- cubic GaSb, -2.4% isotropic strain within the (001) plane: DFT-r2SCAN minimum optical phonon frequency ω_min at the Γ point (imaginary modes negative) 231.2 cm⁻¹
- Sr3Bi2S4Te2 in R-3m, rhombohedral: rVV10 minimum optical phonon frequency ω_min at the Γ point (imaginary modes negative) 22.42 cm⁻¹
- ZrTaSi in P-62m, hexagonal: SevenNet-l3i5 (machine-learned potential) minimum optical phonon frequency ω_min at the Γ point (imaginary modes negative) 85.34 cm⁻¹
- LaCoIr in Imma, orthorhombic, external pressure of 10 GPa: MACE-MPA-0 (machine-learned potential) minimum optical phonon frequency ω_min at the Γ point (imaginary modes negative) 78.08 cm⁻¹